Calculated properties

When Ga2 Mn1 O8 W1 (Cmmm) is calculated with PBEsol+U, the net magnetic moment μ is 0.25 Bohr magnetons per atom.

When Rh2CoAl3 (P4/mmm) is calculated with PBEsol, the net magnetic moment μ is 0.04 Bohr magnetons per atom.

When a La1 Mn1 P2 Ru1(100) slab (I-4m2) (thickness t = 4.0 Å) is calculated with HSE06, the net magnetic moment μ is 0.40 Bohr magnetons per atom.

When a P1 S1 U1(100) slab (P4/nmm) (thickness t = 3.7 Å) is calculated with PBEsol, the net magnetic moment μ is 0.88 Bohr magnetons per atom.

When a Fe1 O6 Pb2 Ta1(100) slab (I4/m) (thickness t = 11.2 Å) is calculated with PBEsol (remark: not the ground state), the net magnetic moment μ is 0.50 Bohr magnetons per atom.

When a Co3 Ni2 Pd1(110) slab (P4/mmm) (thickness t = 5.3 Å) is calculated with PBEsol, the net magnetic moment μ is 1.25 Bohr magnetons per atom.

We ran r2SCAN on Co8 Fe4 Ga3 In1 (Pm-3m) and found that its net magnetic moment μ is 1.31 Bohr magnetons per atom.

When the (110) surface of Co3Zn (P4/mmm) (3.6 Å film) is calculated with HSE06 (remark: doubtful: the cells may be in different spin or electronic states, so their differences needn't come from the stated change), the net magnetic moment μ is 1.39 Bohr magnetons per atom.

When Rb2MgMnF6 (P4/mmm) is calculated with r2SCAN (remark: not the ground state), the net magnetic moment μ is 0.50 Bohr magnetons per atom.

We ran r2SCAN on a (010)-oriented film of Co5 Fe1 (t ≈ 10 Å, outermost Co atoms replaced with Ni) and found that its net magnetic moment μ is 1.67 Bohr magnetons per atom.

When B2 Co1 Fe1 (Amm2) is calculated with LDA+SOC, the net magnetic moment μ is 0.12 Bohr magnetons per atom.

When Br6 Cs2 K1 Mo1 (Fm-3m) is calculated with optPBE-vdW, the net magnetic moment μ is 0.30 Bohr magnetons per atom.